Calculated properties

compound; case; theory; remark; result
OH-terminated α-cristobalite SiO2(101) with 4.9 single Si-OH groups per nm²; "band of the Hf-Cl stretch of Cl bonded to Hf (the higher in wavenumber of 2 such; one mode per cell) at the reacting site after the step Si-O-H* + HfCl4 → Si-O-HfCl3* + HCl (earlier: SiCl4 binds at O-H and loses Cl as HCl, then H2O replaces the grafted group's Cl with OH, releasing HCl (three times)), A_cell = 1.6 nm²"; r²SCAN+rVV10; the product may have lower forms; "average length of the stretching bonds 2.330 Å; longitudinal interatomic force constant (Cartesian IFC) of the bond 13.8 eV/Å²"
(0001) surface of β-Si3N4 bearing 6.0 NH2 and 6.0 NH per square nanometer; band of the symmetric N-H stretch of weakly hydrogen-bonded NH2 bonded to Si (5 modes per cell) at the reacting site after the step N-H* + MoF6 → N-MoF5* + HF, A_cell = 1.5 nm²; r²SCAN+rVV10; "other bonds also changed, which the equation doesn't show; the product may have lower forms"; "average length of the stretching bonds 1.012 Å; longitudinal interatomic force constant (Cartesian IFC) of the bond 41.8 eV/Å²; d(H···F/N) 2.41 Å"
hydroxylated m-HfO2(-111) surface (OH coverage: 2.3 nm⁻² terminal, 2.3 nm⁻² bridging); "band of the Al-O stretch of O bonded to Al and two Hf (mixed with the skeletal bend at Hf bonded to C and six O; one mode per cell) at the reacting site after the step O-H* + AlMe3 → O-AlMe2* + CH4, A_cell = 1.3 nm²"; r²SCAN+rVV10; the product may have lower forms; "average length of the stretching bonds 1.768 Å; longitudinal interatomic force constant (Cartesian IFC) of the bond 13.8 eV/Å²; relative weight of the specified vibration in the band 51 %"
amorphous InGaZnO4 surface model (OH coverage = 6.9 nm⁻²); "band of the Ga-O stretch of OH bonded to Ga (the higher in wavenumber of 2 such; one mode per cell) at the reacting site before the step O-H* + WF6 → O-WF5* + HF, A_cell = 1.2 nm²"; r²SCAN+rVV10; one small patch, and a learned potential made the glass; "average length of the stretching bonds 1.789 Å; longitudinal interatomic force constant (Cartesian IFC) of the bond 19.8 eV/Å²"
clean GaN(10-10); "band of the symmetric Ga-N stretch of N bonded to three Ga and Hf (mixed with the skeletal bend at Ga bonded to four N; 2 modes per cell) at the reacting site after the step Hf(NMe2)4 → Hf(NMe2)3* + NMe2*, A_cell = 1.0 nm²"; rev-vdW-DF2; the product may have lower forms; average length of the stretching bonds 2.011 Å
Si(100)-(2×1) with the dangling bond of each dimer atom saturated by H; "band of the C-C stretch of CH3 bonded to C (mixed with the rock of CH3 bonded to C; the 2nd highest in wavenumber of 3 such; one mode per cell) at the reacting site after the step Si-H* + Mo(NtBu)2(NMe2)2 → Si-Mo(NtBu)2(NMe2)* + HNMe2, A_cell = 1.2 nm²"; rev-vdW-DF2; the product may have lower forms; average length of the stretching bonds 1.539 Å
clean Ru(0001); band of the symmetric Ru-F stretch of F bonded to three Ru (2 modes per cell) at the reacting site after the step WF5* → WF4* + F* (earlier: WF6 dissociates at its bond to F), A_cell = 1.0 nm²; rev-vdW-DF2; the product may have lower forms; average length of the stretching bonds 2.253 Å
bare Rh(111); band of the Zn-C stretch of CH2 bonded to C and Zn (one mode per cell) at the reacting site after the step ZnEt2 → ZnEt* + Et*, 1.0 nm² cell; rev-vdW-DF2; the product may have lower forms; average length of the stretching bonds 1.976 Å